Calculated properties

TlY(CO3)2 (C2/c, No. 15) / r2SCAN / average volume per atom: 13 Å3/atom
Nd5Mn2O12 (C2/m, No. 12) / r2SCAN+U / average volume per atom: 14 Å3/atom
Y2ScZn (P4mm, No. 99) / r2SCAN / average volume per atom: 26 Å3/atom
Y2PdSi3 (Imm2, No. 44) / r2SCAN / average volume per atom: 19 Å3/atom
TlPbSeI (R3m, No. 160) / r2SCAN+rVV10 / average volume per atom: 35 Å3/atom
La3Al2O7 (I4/mmm, No. 139) / r2SCAN / average volume per atom: 12 Å3/atom
C16H18N2O (P-1, No. 2) / r2SCAN+rVV10 / average volume per atom: 9 Å3/atom
Er10Ru10C19 (Cm) / r2SCAN / average volume per atom: 12 Å3/atom